compound & system & functional & remark & shortest adsorbate Mo–surface Mo bond length [angstrom] \\
\hline
Mo(CO)6 adsorbed on the bare (110) facet of Mo & associative (non-dissociative) adsorption at 0.89 nm⁻² & vdW-DF2 & partly dissociated, with a bond stretched by over 18% & 2.80 \\